Simulation summary

With ωB97M-V without VV10//ωB97X-D3(BJ), we obtain for gaseous AsHI (name: hydridoiodoarsenic) (remark: not checked against measurements) a static electronic polarizability (αxx + αyy + αzz)/3 of 10.2 Å³. With ωB97M-V without VV10//ωB97X-D3(BJ), we obtain for gaseous Ir(EtCp)(C2H4) (name: (ethylcyclopentadienyl)(ethylene)iridium) (remark: not checked against measurements) a static electronic polarizability (αxx + αyy + αzz)/3 of 20.3 Å³. Calculations on gaseous SnEt2Cl (name: chlorodiethyltin) with ωB97M-V without VV10//ωB97X-D3(BJ) (remark: not checked against measurements) yield a static electronic polarizability (αxx + αyy + αzz)/3 of 16.5 Å³. Calculations on gaseous IF4 (name: iodine tetrafluoride) with ωB97M-V without VV10//ωB97X-D3(BJ) (remark: not checked against measurements) yield a static electronic polarizability (αxx + αyy + αzz)/3 of 6.39 Å³. Calculations on gaseous Pt(OAc) (name: (acetato)platinum) with ωB97M-V without VV10//ωB97X-D3(BJ) (remark: not checked against measurements) yield a static electronic polarizability (αxx + αyy + αzz)/3 of 9.41 Å³. Calculations on gaseous Sn(tBu)(NMe2)3 (name: (tert-butyl)tris(dimethylamido)tin) with ωB97M-V without VV10//ωB97X-D3(BJ) (remark: not checked against measurements) yield a static electronic polarizability (αxx + αyy + αzz)/3 of 28.4 Å³. With ωB97M-V without VV10//ωB97X-D3(BJ), we obtain for gaseous SiF(NH2)2 (name: diamidofluorosilicon) (remark: not checked against measurements) a static electronic polarizability (αxx + αyy + αzz)/3 of 7.33 Å³. With ωB97M-V without VV10//ωB97X-D3(BJ), we obtain for gaseous Ru(chd)(CO)3 (name: tricarbonyl(1,3-cyclohexadiene)ruthenium) (remark: not checked against measurements) a static electronic polarizability (αxx + αyy + αzz)/3 of 21.4 Å³. With ωB97M-V without VV10//ωB97X-D3(BJ), we obtain for gaseous ZrCl2I (name: dichloroiodozirconium) (remark: not checked against measurements) a static electronic polarizability (αxx + αyy + αzz)/3 of 15.8 Å³. With ωB97M-V without VV10//ωB97X-D3(BJ), we obtain for gaseous AlH(OH2) (name: aquahydridoaluminium) (remark: not checked against measurements; a structure keeps a stray imaginary mode) a static electronic polarizability (αxx + αyy + αzz)/3 of 9.12 Å³. Calculations on gaseous GeH3(vinyl) (name: vinylgermane) with ωB97M-V without VV10//ωB97X-D3(BJ) (remark: not checked against measurements) yield a static electronic polarizability (αxx + αyy + αzz)/3 of 8.70 Å³. Calculations on gaseous MoCl2Br2 (name: dibromodichloromolybdenum) with ωB97M-V without VV10//ωB97X-D3(BJ) (remark: not checked against measurements) yield a static electronic polarizability (αxx + αyy + αzz)/3 of 17.7 Å³. With ωB97M-V without VV10//ωB97X-D3(BJ), we obtain for gaseous AuH (name: gold monohydride) (remark: not checked against measurements) a static electronic polarizability (αxx + αyy + αzz)/3 of 5.33 Å³. Calculations on gaseous Al(CF3)3 (name: tris(trifluoromethyl)aluminium) with ωB97M-V without VV10//ωB97X-D3(BJ) (remark: not checked against measurements) yield a static electronic polarizability (αxx + αyy + αzz)/3 of 10.4 Å³. With ωB97M-V without VV10//ωB97X-D3(BJ), we obtain for gaseous SiH2(NHMe2) (name: (dimethylamine)dihydridosilicon) (remark: not checked against measurements) a static electronic polarizability (αxx + αyy + αzz)/3 of 11.3 Å³. With ωB97M-V without VV10//ωB97X-D3(BJ), we obtain for gaseous NbO(OMe)2 (name: dimethoxooxoniobium) (remark: not checked against measurements) a static electronic polarizability (αxx + αyy + αzz)/3 of 12.4 Å³.